gaseous Ir(CH3O)2F4 / r²SCAN-D4//ωB97X-D3(BJ) (remark: the doublet is spin-contaminated, so the true gap may be twice this; strong spin-orbit coupling is left out) / spin-state splitting ΔEDQ = E(doublet) − E(quartet) 25.4 kJ/mol